With DFT (r2SCAN), we obtain for scheelite-type HfGeO₄ a me* of 0.91 m0.
With DFT (r2SCAN), we obtain for MnFe₃Al₄ (I4/mmm) a formation energy per atom of -0.21 eV per atom.